Simulation summary

Q: What does DFT (PBEsol) give for β1-Ni3Si?
A: The DOS near EF (about ±0.4 eV) is 0.635 states/eV per atom.

Task: estimate the DFT (PBEsol) result for B24AuSi7 (P1) (two widely spaced dopants) (remark: doubtful: the cell isn't fully relaxed).
Answer: pair interaction energy (negative = attractive) -0.672 eV

Task: estimate the PBEsol+D3 result for a neutral H vacancy in CdCaPH (P63mc) (32 atoms/cell) (remark: doubtful: a missing or small moment may come from starting with too little spin, or none).
Answer: total magnetic moment per cell 0.000 μ_B and largest single-site spin moment (m_max) 0.000 μ_B

Task: estimate the DFT (PBEsol) result for the (010) surface of Sr2GeO4 (Fddd) (5.2 Å film).
Answer: E_vac − E_VBM 5.54 eV

Task: estimate the DFT (PBEsol) result for Cd5S2SeTe2 (Cm) (remark: without LO-TO splitting).
Answer: highest phonon wavenumber at q = 0 (without LO–TO splitting) 275 1/cm

Task: estimate the WC result for a neutral S vacancy in AlAuS2 (R-3m) (64-atom cell, μi = μi(pure element)) (remark: doubtful: it includes the strain energy of another functional's geometry).
Answer: E_form 2.09 eV

Q: What does r2SCAN meta-GGA give for a Pb substitutional on Bi (site 2 of 3) in Bi4Mg2SrBa (I4mm) (sublattice concentration 1/20) (remark: doubtful)?
A: The total magnetic moment per cell is 0.500 μ_B and the largest single-site spin moment (m_max) is 0.038 μ_B.

Q: What does DFT (PBEsol) give for a neutral W vacancy (4-fold site) in YAgW2O8 (C2/m) (24-atom cell)?
A: The total magnetic moment per cell is 2 μ_B and the largest single-site spin moment (m_max) is 0.796 μ_B.

Task: estimate the optPBE-vdW result for a neutral Zn-on-V antisite (7-fold site) in ZnV2O6 (Amm2) (36-atom cell, from the pure elements) (remark: doubtful: it includes the strain energy of another functional's geometry).
Answer: E_form 9.44 eV

Task: estimate the BEEF-vdW result for ordered BaSe0.8Te0.2 (Immm) (remark: doubtful: it includes the strain energy of another functional's geometry).
Answer: formation energy from the elements -2.08 eV/atom

Q: What does HSE06 hybrid DFT give for K6O2Se(11-20) (P-31m) (6.9 Å slab)?
A: The calculated bandgap energy is 1.69 eV.

Task: estimate the N12 result for Cu2AgLa8 (C2/m) (remark: doubtful: it includes the strain energy of another functional's geometry).
Answer: formation energy from the elements -0.06 eV/atom

Task: estimate the DFT (PBEsol) result for RuY2Ca(110) (P4/mmm) (12.0 Å slab).
Answer: surface energy 0.97 J/m2

Q: What does DFT (PBEsol) give for an In substitutional on Al in Al3Ta5C (P-31m) (sublattice concentration 1/18)?
A: The DOS near EF (about ±0.4 eV) is 0.422 states/eV per atom.

Q: What does HSE06 hybrid DFT give for Al5P2As2Sb(010) (Cm) (8.0 Å slab)?
A: The surface energy is 0.78 J/m2.

Task: estimate the r2SCAN meta-GGA result for Ge substituting for Ga (site 1 of 3) in Ca2Pt3InGa4 (C222) (1 in 12).
Answer: DOS near EF (about ±0.4 eV) 0.428 states/eV per atom

Task: estimate the HSE06 hybrid DFT result for MoTi3C3N (R3m).
Answer: calculated bandgap energy 0.00 eV

Task: estimate the DFT (PBEsol) result for Al2Zn2Ca(110) (P4/nmm) (8.3 Å slab).
Answer: surface energy 1.13 J/m2

Task: estimate the r2SCAN+D4 result for the (11-20) surface of CsBiSTe (R3m) (13.0 Å film).
Answer: E_vac − E_VBM 4.18 eV

Q: What does DFT (PBEsol) give for ScAsSe (Pnma)?
A: The lowest ω_opt(Γ) (< 0 if imaginary) is 87.41 1/cm.

Q: What does MACE-MPA-0 (machine-learned potential) give for Sn3TeO4Br2 (Amm2) (remark: doubtful: it relaxed to a cell whose proportions differ from the given one's by over 8%)?
A: The arithmetic mean of the Voigt and Reuss shear moduli is 18.36 GPa, the Young's modulus (Voigt–Reuss–Hill average) is 46.83 GPa, the maximum phonon frequency at Γ (simulation cell) is 491.4 1/cm, the Voigt-Reuss-Hill Poisson ratio ν_VRH is 0.276, the longitudinal acoustic velocity (polycrystalline average) is 3.278 km s⁻¹ and the aggregate shear-wave velocity VS is 1.824 km s⁻¹.

Task: estimate the HSE06 hybrid DFT result for Hf3C2N(10-10) (P-3m1) (11.2 Å slab).
Answer: DOS near EF (about ±0.2 eV) 0.207 states/eV per atom

Q: What does optB86b-vdW give for CoRhHfSc(110) (F-43m) (8.9 Å slab)?
A: The DOS near EF (about ±0.2 eV) is 0.701 states/eV per atom and the largest single-site spin moment (m_max) is 0.006 μ_B.

Q: What does r2SCAN+rVV10 give for RhTa(100) (Pmma) (13.6 Å slab) (remark: doubtful: it includes the strain energy of another functional's geometry)?
A: The surface energy is 2.64 J/m2.

Task: estimate the PBEsol+U result for a Cl substitutional on F (next to 1 V) in VCs2F4 (I4/mmm) (sublattice concentration 1/20) (remark: not the ground state).
Answer: total magnetic moment per cell 15 μ_B and largest single-site spin moment (m_max) 2.747 μ_B

Task: estimate the HSE06 hybrid DFT result for RhCa2F8(001) (C2/m) (4.2 Å slab).
Answer: calculated bandgap energy 2.39 eV

Task: estimate the HSE06 hybrid DFT result for Zn3Cd3S2Se4 (Pm).
Answer: calculated electronic gap between occupied and empty levels 1.756 eV

Q: What does r2SCAN+rVV10 give for AlB5N6 (P-62m)?
A: The volume is 9.5 Å³ per atom.

Task: estimate the r2SCAN meta-GGA result for a N substitutional on C (next to 4 Si) in TiTa2Si2C5 (P3m1) (sublattice concentration 1/15).
Answer: lattice parameter a 3.218 angstrom, cell parameter along the c axis 13.69 angstrom, average distance from the dopant site to its 4 nearest neighbors 1.966 angstrom and relative variation of the volume per atom -0.806 %

Task: estimate the HSE06 hybrid DFT result for the neutral C self-interstitial in Ta2WTi2C5 (R3m) (40 atoms/cell).
Answer: DOS near EF (about ±0.4 eV) 0.178 states/eV per atom

Q: What does r2SCAN meta-GGA give for NiSnO3 (R-3)?
A: The lattice parameter a is 5.258 angstrom, the cell parameter along the c axis is 13.94 angstrom, the crystal density is 6.728 g cm⁻³, the average nearest-neighbour interatomic distance is 2.040 angstrom and the separation of the closest pair of atoms is 2.036 angstrom.

Task: estimate the HSE06 hybrid DFT result for the (100) surface of RuPtNi2 (I-4m2) (7.3 Å film) (remark: doubtful: it includes the strain energy of another functional's geometry).
Answer: surface energy 2.60 J/m2